| crystal | symmetry | case | method | result |
|---|---|---|---|---|
| InScO3 | No. 156 | +2.4% biaxial strain in the (11-20) plane | GLLB-SC | average electron effective mass 0.39 m_e |
| β-MgPd3 | - | - | GGA-PBEsol | bulk modulus B 152 GPa |